optB86b-vdW on r2SCAN geometries predicts that scandium impurity atoms dissolved in rhodium aluminide (RhAl) (space group Pm-3m) (chemical potentials bounded by the elemental phases or spontaneous vacancy formation, competing compounds not considered) (remark: the same calculation in r2SCAN missed its lab check) has an equilibrium Ea for Al-vacancy-assisted diffusion from the ground-state site, Rh-rich of 2.14 eV and an equilibrium Ea for Al-vacancy-assisted diffusion from the ground-state site, Al-rich of 3.87 eV.